Compound  Space group  Method  Poisson's ratio (Voigt–Reuss–Hill average)  Longitudinal wave speed c<sub>L</sub> in a polycrystal [km/s]  Polycrystalline shear wave velocity [km/s]  Debye temperature Θ<sub>D</sub> from the average sound velocity [K]
double perovskite Ba2CdWO6  Fm-3m  DFT (PBEsol)  0.313  5.216  2.720  372.5
cubic MgHf<sub>3</sub>N  Pm-3m, no. 221  WC  0.294  4.704  2.540  325.5